Simulation summary

With r2SCAN molecular dynamics, we obtain for one impact of a neutral 25 eV Ar atom on F-terminated Si(100)-(2×1) (one F per dimer atom) (incident along the normal, aimed at a point 0.1 Å from the middle of the widest gap between the top atoms, on a line that passes 1.89 Å from Si 1.2 Å below the top and 0.15 Å from Si 2.5 Å below the top, slab at 0 K, depths below the host's highest atom, negative above it) (remark: one trajectory, not a mean) a ΔE$_{pot}$(t = 1.2 fs) of -0.03 eV, a ΔE$_{pot}$(t = 7.1 fs) of 0.01 eV, a ΔE$_{pot}$(t = 13 fs) of 0.10 eV, a ΔE$_{pot}$(t = 18.9 fs) of 0.22 eV, a ΔE$_{pot}$(t = 24.9 fs) of 0.74 eV and a ΔE$_{pot}$(t = 31 fs) of 2.91 eV.